r2SCAN molecular dynamics gives one impact of a neutral 25 eV Ar atom on chlorinated monoclinic HfO₂(1̄11) (2.3 terminal Cl nm⁻², 6.9 bridging Cl nm⁻²) (perpendicular incidence, impact site 0.1 Å from the centre of the largest hollow among the top atoms, path missing O (0.6 Å below the top) by 0.14 Å and Hf (0.1 Å below the top) by 1.89 Å, slab temperature 0 K, depth origin at the host's highest atom, increasing downward) (remark: the total energy wasn't well conserved; one trajectory, not a mean) a potential energy gained by the system at time 1.2 fs of -0.02 eV, a potential energy gained by the system at time 7.1 fs of 0.04 eV, a potential energy gained by the system at time 13 fs of 0.47 eV, a potential energy gained by the system at time 19.1 fs of 1.88 eV, a potential energy gained by the system at time 25.4 fs of 4.41 eV and a potential energy gained by the system at time 32.1 fs of 6.91 eV.
rev-vdW-DF2 on r2SCAN+rVV10 geometries predicts that one S atom on free-standing monolayer 1H-WS2 with one S vacancy in the upper face (remark: r2SCAN+rVV10 missed the one such barrier measured; bonds of the sheet break open; the guest pulls one of the sheet's atoms from its place; changing places with one of the sheet's atoms may be far easier; partly strain, at r2SCAN+rVV10's lattice constant) has a ΔE from the free atom to the saddle point for through-sheet diffusion of 0.97 eV and an energy at the transition state for passing through, with respect to adsorption on the pristine sheet of 2.95 eV.
HISS predicts that C replacing O, plus added H, near the interface of an amorphous Al₂O₃ layer on amorphous InGaZnO₄ (at a depth of 6.3 Å in amorphous InGaZnO₄ from interface 2) (remark: one site in one model; a metastable level in HSE06; the passivant doesn't stay bonded at the defect; includes a wider rearrangement of the stack; the same calculation in HSE06 missed its lab check) has a (+4/+3) charge transition level above the VBM of amorphous InGaZnO₄ of 2.24 eV.
HSE06 ΔSCF on r2SCAN+rVV10 geometries predicts that a surface O atom (bonded to 3 La, and to Hf of the adsorbate; 0.3 Å below the adsorbate-free surface's top heavy atom) beside the adsorbed product of the step O-H* + O-Hf(C5H5)(NMe2)2* → (O)2Hf(C5H5)(NMe2)* + HNMe2 (earlier: HfCp(NMe2)3 binds at O-H and loses NMe2 as HNMe2) on hydroxylated hexagonal La₂O₃(0001) with a surface OH concentration of 10.0 × 10¹⁴ cm⁻² (adsorbed at an areal density of 0.83/nm²) (remark: its lab check passed, but had no case like this; one of several forms of this termination; the surface is metastable, as it has a lower form; the product may have lower forms; a little less sure, as it converged slowly) has an O 1s core ionization energy (relative to the vacuum level of the surface with no adsorbate, calibrated using one experimental peak) of 533.01 eV.
HSE06 on r2SCAN geometries predicts that a Ga atom (neighbours O at 1.85, 1.93, 1.95 and 2.05 Å; H at 1.65 Å; nearest metal Ga at 2.85 Å; 1.65 Å from the defect) at an O vacancy with two H 4.0 and 5.8 Å away (charge +2; as one H on metal and a hydroxyl; the missing O was bonded to 3 Ga; the metals nearest to the vacant site are Ga at 2.1 Å, Ga at 2.2 Å, Ga at 2.6 Å, Ga at 2.8 Å and Ga at 3.0 Å) in amorphous oxide of In and Ga in the atomic ratio 1:5 (remark: such values missed their lab check; a learned potential made the glass; includes a lasting rearrangement of the glass) has a ⁷¹Ga NMR quadrupolar coupling parameter C_Q of -16.2 MHz and an EFG asymmetry parameter η of 0.81.
DD-r2SCAN predicts that a substitutional Si impurity at the Al site next to a substitutional N impurity at the O site in theta-Al₂O₃ (ground-state structure at each charge state q) (remark: the pair may not be bound; not checked against measurements) has an Ω_rel for q = +2 with EF at the valence-band maximum of 2.5 Å^3, a V_rel (q = +2, EF = CBM) of 17.0 Å^3, a strain derivative of the defect formation energy, dE_f/dε, for biaxial tension in the (001) plane, q = +2, EF at the VBM of -238 meV/% and a linear coefficient of E_f(ε) for uniaxial stress in the [100] direction, ε > 0 in tension, charge state +2, εF at the VBM of -144 meV/%.
rev-vdW-DF2 predicts that an ordered monolayer of the sulfonic acid C10H5F17O3S (R-SO3H → RSO3* + ½ H2, R = 1H,1H,2H,2H-perfluorodecyl) on bare (111)-oriented platinum surface (remark: not checked against measurements; a small difference, which magnifies errors; at one density or more, includes a rearrangement of the surface) has a grafting energy per additional molecule between grafting densities of 3.00 and 3.75 nm⁻² (negative = favourable) of -1.2 eV.
r2SCAN meta-GGA predicts that an O atom (bonded to 4 In; 2.66 Å from the defect) at interstitial H (charge -1; as H on metal; nearest metals In at 1.9 Å, In at 2.1 Å, In at 2.9 Å, In at 3.3 Å and In at 3.4 Å) in In₂O₃ in the amorphous phase (remark: not checked against measurements; a learned potential made the glass; usually not the lowest form at this charge; without the cell's charged background, about 0.2 eV higher per unit of positive charge; with the core hole its sign may differ) has an O 1s binding energy shift in the initial-state approximation, relative to the O mean in the pristine film of -0.42 eV and a defect-induced initial-state shift in the O 1s binding energy of the same atom of 0.03 eV.
r2SCAN meta-GGA gives an NbOI2-type monolayer of NbOBr2 (at -1% biaxial strain, relaxed from a polar start) (remark: the same calculation in r2SCAN+rVV10 missed its lab check) a polar displacement of the metals along the metal-oxygen chain axis of 0.090 Å.
r2SCAN+rVV10 predicts that the (010) face of orthorhombic NiSi (Pnma, b shortest), initially bare, with oxygen adsorbed at an areal density of 3.5 atoms nm⁻² (1.13 nm^2 surface supercell) (remark: a rebuilt layer, which a real surface needn't reach; the starting surface has a lower form) has an avg. Bader partial charge prior to modification, surface Si binding 1 added O of 0.29 e, an average Bader charge on surface Si atoms with 1 added O, after surface modification of 1.12 e, a mean bond length before surface modification of the Si–Ni and Si–Si backbonds that stay unbroken (surface Si that binds 1 of the added O atoms) of 2.365 Å and a mean interatomic distance along the retained back-bonds between surface Si bound to 1 newly introduced O and its Ni and Si neighbours, following modification of 2.386 Å.
r2SCAN+rVV10//rev-vdW-DF2 predicts that splitting of HCOOH* into HCO* and OH* on the (321) face of molybdenum with preadsorbed iodine at 5.4 × 10¹⁴ cm⁻² (cell cross-section 1.11 nm^2) (remark: the same calculation in rev-vdW-DF2 missed its lab check on clean surfaces' barriers; the layer rearranges into a higher form than its reference, and a lower one may exist) has an energy barrier for the surface reaction from the adsorbed initial state of 0.39 eV, an activation energy of the reverse reaction from the separately adsorbed products of 1.98 eV and a transition-state destabilization relative to the clean surface, both energies referenced to the gas (positive = less stable) of 1.39 eV.
PBEsol on HSE06 geometries gives a substitutional P impurity at the Si site next to a substitutional B impurity at the Si site in tetragonal HfSiO₄ [No. 141] (charge -1, spin 1/2, about C1 symmetry, nucleus: Si with 4 O at 1.62 to 1.63 Å, 5.49 Å from the atom with the most spin) (remark: this charge is never the stable one) a site spin magnetisation (Voronoi-cell integration) of 0.001 electrons.